DFT results

1. β-Si3N4(0001) with 6.0 NH2 and 6.0 NH per nm², surface N atom (bonded to H and Si, and to V of the adsorbate; donating an H bond to N; level with the adsorbate-free surface's top heavy atom) beside the adsorbed product of the step N-H* + VO(OiPr)3 → N-VO(OiPr)2* + iPrOH, coverage 0.67 per nm²: PBEsol ΔSCF on r²SCAN+rVV10 geometries (remark: its lab check passed, but had no case like this; the product may have lower forms) binding energy Eb of the nitrogen 1s level with respect to the vacuum level of the surface without adsorbates (calibrated to one measured line) 401.09 eV, N 1s BE shift from the substrate signal 0.54 eV
2. bare Cu(111) slab, N atom (bonded to 2 C and P; one of 3 alike) of intact adsorbed P(NMe2)3, surface coverage 1.14 nm⁻²: PBEsol ΔSCF on r²SCAN+rVV10 geometries (remark: its lab check passed, but had no case like this; the hole is probably overscreened in this small cell) N 1s binding energy (referenced to the Fermi level, calibrated to one measured line) 399.46 eV